Simulation summary

DFT (r2SCAN) predicts that LaCmS₃ (space group Pnma, #62) has an electron mass (along b) of 0.48 m_e, an electron mass (along c) of 0.50 m_e and an electron mass (along a) of 0.51 m_e.
DFT (r2SCAN) gives HfEr₂S₅ (space group Pnma, #62) an electron mass (along b) of 0.48 m_e, an electron mass (along c) of 0.87 m_e and an electron mass (along a) of 1.3 m_e.
DFT (r2SCAN) gives AmBa₂B₆O₁₂ (space group R-3, #148) an electron mass (in the ab plane) of 0.62 m_e and an electron mass (along c) of 0.44 m_e.
DFT (r2SCAN) predicts that ZnP₂S₆ (space group C2/c, #15) has an electron mass (at 24° from [101]) of 0.58 m_e, an electron mass (at 20° from [10−1]) of 0.92 m_e and an electron mass (along b) of 1.5 m_e.
r²SCAN+rVV10 gives BiI₂Cl (space group C2/m, #12) an electron mass (along b) of 0.29 m_e, an electron mass (at 6° from [101]) of 1.2 m_e and an electron mass (at 7° from [10−1]) of 3.1 m_e.
r²SCAN+rVV10 predicts that PbAg₂SrCl₆ (space group R-3, #148) has an electron mass (in the ab plane) of 0.59 m_e and an electron mass (along c) of 2.5 m_e.
r²SCAN+rVV10 predicts that K2SnI2Cl2 (space group C2/m) has an electron mass (along b) of 0.25 m_e, an electron mass (at 2° from c) of 1.1 m_e and an electron mass (at 2° from the normal to the bc plane) of 5.8 m_e.
r²SCAN+rVV10 predicts that C₁₁H₁₄N₄O₉Zn (space group P-1, #2) has an electron mass (at 8° from a) of 7.0 m_e and an electron mass (at 8° from the normal to the ab plane) of 24 m_e.
r²SCAN+U gives UCsBr₅ (space group C2/c, #15) an electron mass (along b) of 22 m_e and an electron mass (along a) of 23 m_e.
DFT (r2SCAN) gives CrCoS₃ (space group P2₁/m, #11) an electron mass (along [101]) of 0.54 m_e, an electron mass (along b) of 0.70 m_e and an electron mass (at 21° from [10−1]) of 3.2 m_e.
r²SCAN+rVV10 gives NpAg₂I₆ (space group R3, #146) an electron mass (in the ab plane) of 19 m_e and an electron mass (along c) of 6.1 m_e.
DFT (r2SCAN) gives Pm(SeO3)F (space group P21/m) an electron mass (at 24° from the normal to the bc plane) of 1.6 m_e, an electron mass (along b) of 1.7 m_e and an electron mass (at 8° from [10−1]) of 5.0 m_e.